According to r2SCAN, Mg2ZnMoO6 (R3) has a r2SCAN Eg w/o SOC of 2.62 eV.

At the r2SCAN level, ZnSn2O5 (Cmcm) shows a r2SCAN Eg w/o SOC of 1.63 eV.

At the r2SCAN level, Ag7NbS6 (P1) shows a r2SCAN Eg w/o SOC of 0.95 eV.

According to r2SCAN, Cs2AuHgCl (P4/nmm) has a r2SCAN Eg w/o SOC of 0.44 eV.

According to r2SCAN, Cs2RbSb2Br9 (P-3m1) has a r2SCAN Eg w/o SOC of 2.03 eV.

According to r2SCAN, SiOCl2 (P-1) has a r2SCAN Eg w/o SOC of 6.30 eV.

According to r2SCAN, BaTiP2S8 (P-3) has a r2SCAN Eg w/o SOC of 0.96 eV.

At the r2SCAN level, BaSr4U3O14 (Cmce) shows a r2SCAN Eg w/o SOC of 2.29 eV.

At the r2SCAN level, trigonal kalsilite (KAlSiO4) shows a r2SCAN Eg w/o SOC of 5.22 eV.

At the r2SCAN level, C11H13N2O5PZn (P2_1) shows a r2SCAN Eg w/o SOC of 3.53 eV.

At the r2SCAN level, YScSe3 (Imm2) shows a r2SCAN Eg w/o SOC of 1.24 eV.

According to r2SCAN, C14H10BrF3O4 (P-1) has a r2SCAN Eg w/o SOC of 2.83 eV.

According to r2SCAN, AgHgBr3 (Cmc2_1) has a r2SCAN Eg w/o SOC of 1.16 eV.

According to r2SCAN, InTi2(PO4)3 (R-3c) has a r2SCAN Eg w/o SOC of 2.09 eV.

According to r2SCAN, LiAgZrF6 (P-31c) has a r2SCAN Eg w/o SOC of 3.87 eV.

At the r2SCAN level, RbZnScBr6 (P312) shows a r2SCAN Eg w/o SOC of 3.37 eV.

According to r2SCAN, RaSrInSbO6 (F-43m) has a r2SCAN Eg w/o SOC of 1.69 eV.

At the r2SCAN level, Sc3SbO7 (Cmcm) shows a r2SCAN Eg w/o SOC of 3.95 eV.

According to r2SCAN, GaOF (P2_1/c) has a r2SCAN Eg w/o SOC of 3.73 eV.

According to r2SCAN, Ba2ScO3Br (P4/nmm) has a r2SCAN Eg w/o SOC of 4.01 eV.

According to r2SCAN, Hg3Ta2(SO4)F10 (Fdd2) has a r2SCAN Eg w/o SOC of 3.04 eV.

At the r2SCAN level, C14H18N2O3S (P-1) shows a r2SCAN Eg w/o SOC of 2.75 eV.

At the r2SCAN level, rubidium tetrachloropalladate (P4/mmm) shows a r2SCAN Eg w/o SOC of 1.87 eV.

According to r2SCAN, C4H10ClN (Pnma) has a r2SCAN Eg w/o SOC of 5.75 eV.